First-principles data

Task: estimate the PBE result for an atomically thin sheet of GeS (+0.75% uniaxial strain along a shortest lattice vector).
Answer: theoretical minimum direct band gap 1.908 eV

Task: estimate the PBEsol result for 2H-SiGe.
Answer: theoretical minimum direct band gap 0.452 eV

Task: estimate the HSE06@PBE result for NbTaLi$_2$O$_6$ [R$\bar{3}$] (+1.6% uniaxial strain along [0001]).
Answer: theoretical minimum direct band gap 5.031 eV

Task: estimate the PBEsol result for TiHfPb$_2$O$_6$ [P4mm] (-1.5% biaxial strain in the (001) plane).
Answer: theoretical minimum direct band gap 2.641 eV